Calculated properties

We ran r²SCAN+rVV10 on Sr3CaSe4 in P4/mmm and found that its selenium 4p occupation number per atom is 5.5 and its Se 4p-band center vs. VBM (occupied states) is -1.27 eV.